{"compound": "cubic CsSnBr3", "space_group": "Pm-3m", "system": "+2.4% biaxial strain in the (001) plane, other dimensions held", "method": "PBEsol", "average nearest-neighbor distance [angstrom]": 3.168, "minimum distance from Cs to its nearest neighbors [angstrom]": 4.138, "first-shell Cs bond distance (max.) [angstrom]": 4.187}